CH2NC adsorbed on Co(0001) was studied in rev-vdW-DF2, where its shortest bond from adsorbate C to surface Co equals 1.86 Å, its shortest bond from adsorbate N to surface Co equals 1.99 Å, its longest C-N bond length within the adsorbate equals 1.33 Å and its C-H bond length within the adsorbate equals 1.09 Å.